Simulation summary

## cubic Nd3Tl (Pm-3m)
r2SCAN results
plasma frequency: 3.01 eV
rms Fermi velocity: 3.46 ×10⁵ m/s
resistivity times mean free path: 20.5 ×10⁻¹⁶ Ω m²
spin polarisation of current: 7 %